{"formula": "SrMgIn2", "sg": "Fm-3m", "xc": "optPBE-vdW", "remark": "without LO-TO splitting", "highest phonon wavenumber at q = 0 (without LO–TO splitting) [cm-1]": 133}
{"formula": "RbK3Zn2As2H2", "sg": "Pm", "case": "-3.6% uniaxial strain along [001], other dimensions held", "xc": "DFT-PBEsol", "remark": "without LO-TO splitting", "highest phonon wavenumber at q = 0 (without LO–TO splitting) [cm-1]": 1315}